1. Sc2InN3 in #71: PET-MAD-S 1.6 (machine-learned potential) formation energy per atom -1.45 eV per atom